[PET-OMat-S (machine-learned potential)] InCr6Si [Pm-3], neutral Si vacancy defect (VSi), 32-atom cell, from the pure elements: ΔEf = 4.2 eV
[r2SCAN meta-GGA] Zr2RuGe2 [P4/mbm], neutral Ru interstitial, 30-atom cell, from the pure elements: ΔEf = 1.5 eV
[GAM] WZnF6 [R-3], neutral Zn vacancy defect (VZn), 32-atom cell, from the pure elements: ΔEf = -1.1 eV
[MACE-MPA-0 (machine-learned potential)] Cr7W [R-3m], neutral Cr vacancy defect (VCr) (next to 7 Cr and 1 W), 32-atom cell, Cr-rich: ΔEf = 3.2 eV
[DFT (PBEsol)] MoW4NbC6 [P-6m2], neutral Mo on the W site (MoW) (site 2 of 2), 48-atom cell, from the pure elements: ΔEf = 0.0 eV
[rVV10] VMo3Te8 [P-6m2], neutral Te vacancy defect (Va_{Te}) (site 3 of 4), 36-atom cell, from the pure elements: ΔEf = 1.9 eV
[DFT (PBEsol)] MnKRbF6 [F-43m], neutral K vacancy defect (VK), 36-atom cell, from the pure elements: ΔEf = 5.8 eV
[PET-OMAD-S (machine-learned potential)] Pd2AgZn [Fm-3m], neutral Zn vacancy, 32-atom cell, from the pure elements: ΔEf = 2.6 eV
[SevenNet-l3i5+D3(BJ) (machine-learned potential)] ScAlN2 [Pm], neutral N vacancy (site 1 of 8), 32-atom cell, from the pure elements: ΔEf = 5.1 eV
[r2SCAN meta-GGA] Sn2Zr3Sc [P-4m2], neutral interstitial C atom (C_{i}), 24-atom cell, from the pure elements: ΔEf = -1.0 eV
[r2SCAN meta-GGA] AgLa5Te8 [I-4], neutral Ag on the Te site (AgTe) (site 1 of 2), 28-atom cell, from the pure elements: ΔEf = 2.8 eV
[r²SCAN+rVV10] ordered Cd0.25Zn0.75O [P2_1], neutral Cd vacancy defect (VCd), 32-atom cell, from the pure elements: ΔEf = 4.8 eV
[DFT-LDA] Ge7SSe2Te4 [Cm], neutral Se vacancy defect (VSe) (6-fold site), 42-atom cell, from the pure elements (remark: doubtful: it includes the strain energy of another functional's geometry): ΔEf = 2.8 eV
[r2SCAN meta-GGA] HfTiO4 [Pnc2], neutral O vacancy (next to 1 Hf and 2 Ti), 24-atom cell, from the pure elements: ΔEf = 6.4 eV
[SevenNet-0 (machine-learned potential)] ordered Sr0.5Ca0.5IrSi [P4mm], neutral Si vacancy defect (VSi) (site 1 of 2), 24-atom cell, from the pure elements: ΔEf = 2.7 eV
[r2SCAN meta-GGA] CsRbPdSe2 [Imm2], neutral Rb vacancy, 35-atom cell, from the pure elements: ΔEf = 2.4 eV